1. monoclinic ZrO₂ (P21/c), 6.25% Ce on cation sites, with adjacent dopant planes stacked along the polar phase's c axis, Zr₃₀Ce₂O₆₄ cell at its equilibrium lattice parameters: HSE06 (remark: not checked against measurements) calculated band gap (counting any defect levels) 4.14 eV
2. zinc-blende InP (space group F-43m), Ga on P's site, net spin 2 μB at charge 0 and 1 μB at charge -1: HISS (remark: the spin is unsure; the carrier changes its orbital on the way; from an extrapolated curve; such barriers missed their lab check, and real ones can be far lower) classical capture barrier from the configuration-coordinate curves (electron capture at charge 0) 0.14 eV, classical capture barrier from the configuration-coordinate curves (hole capture at charge -1) 0.52 eV